HSE06@PBE run on rhombohedral cadmium chloride (CdCl2) (space group R-3m), two-dimensional (2D) nanosheet, 3 monolayers finished: electron affinity = 4.01 eV
r2SCAN+rVV10 run on CoPtGe2 (space group Pmn21) finished: calculated band gap = 0.00 eV
PBEsol+D3(BJ) run on trigonal GaAlN2 (space group P3m1), (11-20)-oriented surface, t_film = 7.9 Å finished: ionization potential (IP) = 5.76 eV
r2SCAN meta-GGA run on orthorhombic RbO (space group Immm), (010)-oriented surface, t_film = 11.9 Å finished: ionization potential (IP) = 2.69 eV
DFT-LDA run on monoclinic Ni3Ga2Sb2 (space group C2/m), (001)-oriented surface, t_film = 15.4 Å finished: work function Φ = 4.32 eV
PBE+D3(BJ) run on trigonal K2Pb2Si2O7 (space group P-3) finished: calculated largest energy gap near the Fermi level = 2.721 eV, calculated ε(lowest unoccupied) − ε(highest occupied) = 2.721 eV
DFT (PBEsol) run on monoclinic Na3Y2InS6 (space group C2/m) finished: hole effective mass (harmonic mean over directions) = 0.546 mₑ, polycrystalline shear modulus in the Voigt-Reuss-Hill approximation = 30.04 GPa, Young's modulus (Voigt–Reuss–Hill average) = 74.83 GPa, highest zone-center phonon frequency of the computed cell = 279.8 1/cm, alloy formation enthalpy from the R-3m parent compounds NaInS2 and NaYS2 = 23.48 meV/atom, VRH Poisson's ratio = 0.246
HSEsol run on In5P4As (space group Cm) finished: calculated largest energy gap near the Fermi level = 1.027 eV, calculated ε(lowest unoccupied) − ε(highest occupied) = 1.027 eV
DFT (PBE) run on HfReS2Te2 (space group Imm2), (110) surface, 15.8 Å film finished: electronic density of states near the Fermi level (within about 0.2 eV) = 0.345 states/eV per atom
HSE06@PBE run on ZrGeO4 (space group Cmmm), (010) surface, 10.1 Å film finished: calculated direct band gap = 2.555 eV
DFT (PBEsol) run on trigonal Ga2Al4PAs5 (space group P3m1), neutral As_Ga (site 1 of 2), 36-atom simulation cell finished: mean outward relaxation of the nearest neighbours around the defect = 0.132 Å, maximum change in position of a host atom = 0.206 Å
DFT-LDA run on monoclinic CSi3 (space group Pm), As_Si (site 9 of 9), 1 in every 18 substituted finished: electronic density of states near the Fermi level (within about 0.4 eV) = 0.166 states/eV per atom
HSE06 hybrid DFT run on rhombohedral Sn2SSe (space group R-3m), (11-20)-oriented surface, t_film = 4.2 Å finished: electron affinity = 3.41 eV
DFT (PBE) run on orthorhombic RuNiSnSi (space group Pmn21), (100)-oriented surface, t_film = 3.7 Å finished: E_surf = 1.22 J/m2
RPBE run on hexagonal silver arsenide (Ag3As) (space group P63/mmc), (0001)-oriented surface, t_film = 9.6 Å finished: work function Φ = 4.34 eV
HSE06@PBE run on orthorhombic tridymite (silica) (space group C2221) finished: calculated band gap = 7.41 eV; vs experiment: SiO2 (phase not stated): band gap = 9.0 eV (indirect)